Computed values

HSE06 (partly with r²SCAN force constants) + T-matrix and Boltzmann transport gives F substituting for As (FAs) in cubic BAs (charge +1, 1 unpaired electron, F relaxed off the site, no free-carrier scattering, 1e20 defects/cm³) (remark: the same calculation in r2SCAN missed its lab check on dopants that give free carriers; leaves out scattering by the defect's spin or reorientation; from a small supercell, whose images affect the defect strongly) a lattice thermal conductivity κL at 200 K of 124 W m⁻¹ K⁻¹, a lattice thermal conductivity κL at 400 K of 78.1 W m⁻¹ K⁻¹ and a lattice thermal conductivity κL at 600 K of 63.4 W m⁻¹ K⁻¹.